Computed values

At the r²SCAN on HSE06 geometries level, a silicon vacancy complexed with tin at a substitutional site in diamond cubic silicon (charge -1, spin 1/2, about C2h symmetry, nucleus: Si with 3 Si at 2.34 to 2.40 Å and 1 Sn at 2.81 Å, 3.8 Å from the atom with the most spin, mean of 2 alike) (remark: sensitive to the k-mesh; rough, as it's sensitive to the k-mesh; the isotropic part lacks core polarization) shows an isotropic hyperfine interaction with the ²⁹Si nucleus of 66.9 MHz and an anisotropic ²⁹Si hyperfine constant b (A∥ = a + 2b) of 5.21 MHz.